First-principles data

At the r2SCAN level, LiSb3O8 in #14 shows a calculated density of 6.221 g/cc, an average nearest-neighbour interatomic distance of 1.961 Å, a unit-cell parameter a of 7.335 Å, a cell length b of 5.079 Å, a cell length c of 14.99 Å and a lattice parameter β (conventional cell) of 107.0 °. According to r²SCAN+D3(BJ), C20H8S2 in P21/c (at 4 GPa) has an electron effective mass of 2.76 m_e.